* a-HfO₂ covered by Nb₃Ni: DFT-r2SCAN (remark: a learned potential made the glass; this method failed a lab check: effective work function on HfO₂) effective work function 3.80 eV
* Fm-3m Cu(110) on R-3m KTbS2(10-14), fit 2: r2SCAN+rVV10 d_min (film–substrate) 2.29 Å, interface dipole Δ 1.59 eV
* Cc Cu2SiS3(010) on P63/mmc MoTe2(0001): r2SCAN+rVV10 interface separation energy 0.249 J/m², d_min (film–substrate) 3.55 Å, interface dipole Δ 0.00301 eV
* orthorhombic GeSe (100)/cubic RbH (110) interface: r2SCAN+rVV10 with HSE06 band edges VBM of GeSe relative to RbH 1.59 eV, CBM of GeSe relative to RbH -0.985 eV
* Ge3Te2Se (space group P3m1): DFT-HSE06 calculated smallest direct band-gap energy Eg,dir 0.92 eV, calculated SOC-corrected band gap 0.58 eV
* a-ZrO₂ covered by Al₃In: DFT-r2SCAN (remark: a learned potential made the glass; this method failed a lab check: effective work function on HfO₂) effective work function 3.61 eV
* film of cubic Ag (111) on trigonal Pr₂O₃ (0001): r2SCAN+rVV10 d_min (film–substrate) 2.54 Å, interface dipole Δ 1.03 eV
* film of cubic Co₂MnGe (111) on hexagonal Sc₂O₂S (0001): r2SCAN+rVV10 (remark: this method failed a lab check: work of separation) interface separation energy 1.24 J/m²
* ZrGe2 on Si(110): r2SCAN with HSE06 band edges n-type Schottky barrier height 0.408 eV, p-type Schottky barrier height 0.711 eV
* Y4PuSe5 (space group Immm): DFT-r2SCAN total magnetic moment per atom 0.00 μ_B/atom
* film of cubic HfN (100) on cubic GeTe (100): r2SCAN+rVV10 d_min (film–substrate) 2.93 Å, interface dipole Δ -2.03 eV
* I4/mmm In(110) on Pm-3m Fe4N(100): r2SCAN+rVV10 interface separation energy 2.58 J/m², d_min (film–substrate) 2.63 Å, contact potential difference Φ(In) − Φ(Fe₄N) -0.0878 eV